Computed values

With r²SCAN, we obtain for Sc4IrGa3 [P4/mmm, No. 123] an imaginary part of the interband dielectric function at 0.5 eV of 26, an imaginary part of the interband dielectric function at 0.75 eV of 24, an imaginary part of the interband dielectric function at 1 eV of 23, an imaginary part of the interband dielectric function at 1.25 eV of 35, an imaginary part of the interband dielectric function at 1.5 eV of 39 and an imaginary part of the interband dielectric function at 2 eV of 24. Calculations on CsInSnCl6 [P312, No. 149] with HSE yield a calculated direct gap Eg^dir of 4.04 eV, a calculated energy gap including spin-orbit interaction of 3.78 eV and a calculated minimum direct band gap with spin-orbit coupling of 4.03 eV. With r²SCAN, we obtain for Na3Tm3ZrS8 [R-3m, No. 166] a mean Bader atomic volume of sodium of 9.3 Å³, a mean Bader atomic volume of thulium of 14.2 Å³, a mean Bader atomic volume of zirconium of 12.4 Å³ and a mean Bader atomic volume of sulfur of 32.4 Å³. Calculations on LaPd2AlSn [P4/nmm, No. 129] with r²SCAN yield an absorption cross section per particle volume (C_abs/V) for a small sphere immersed in water, 400 to 700 nm of 27 μm²/μm³ and an absorption cross section per particle volume (C_abs/V) for a small sphere immersed in water, 700 to 1350 nm of 4.7 μm²/μm³. With r²SCAN, we obtain for Cu2PdO4 [P-1] an electron DOS effective mass of 1.3 mₑ, a Nc at 300 K of 3.9e+19 cm⁻³, a ΔE to next CB (same spin) of 0.65 eV, a hole effective mass of 2.8 mₑ, a m*_DOS,h of 3.4 mₑ and a Nv at 300 K of 1.6e+20 cm⁻³. With r²SCAN, we obtain for Na2HgPb [F-43m] a color coordinate L* of 85, a redness (a*) of -7, a CIELAB b* of 4 and a CIELAB chroma of 8. Calculations on C11H16O2S5 [P21, No. 4] with r²SCAN+rVV10 yield a mean Bader atomic volume of carbon of 8.7 Å³, a mean Bader atomic volume of hydrogen of 6.2 Å³, a mean Bader atomic volume of oxygen of 12.2 Å³ and a mean Bader atomic volume of sulfur of 27.1 Å³. Calculations on Hf2Se3 [C2/c, No. 15] with r²SCAN yield an absorption cross section per particle volume (C_abs/V) for a small sphere immersed in water, 400 to 700 nm of 21 μm²/μm³ and an absorption cross section per particle volume (C_abs/V) for a small sphere immersed in water, 700 to 1350 nm of 12 μm²/μm³. Calculations on Np(PO4)Cl [C2/m] with r²SCAN+U yield a n(Np 6d) per atom summed over filled states of 1.4, a DOS-weighted average of E − E_VBM over occupied Np 6d states of -3.92 eV, a n(Np 5f) per atom summed over filled states of 3.6, a DOS-weighted average of E − E_VBM over occupied Np 5f states of -0.87 eV, a n(P 3p) per atom summed over filled states of 1.0 and a DOS-weighted average of E − E_VBM over occupied P 3p states of -5.62 eV. With r²SCAN, we obtain for Pd9InSb2 [P4/mmm] a D(EF) of 0.33 per eV per atom. With r²SCAN, we obtain for Ba2Ag5Ga5 [Amm2, No. 38] a n(Ga 4p) per atom summed over filled states of 2.6 and a barycentre of the filled part of the Ga 4p band referenced to the Fermi energy of -3.11 eV. Calculations on Hf3Ru4Ga [Pmmm] with r²SCAN yield a mean imaginary dielectric constant ε₂ due to interband transitions at wavelengths of 800 to 2500 nm of 17.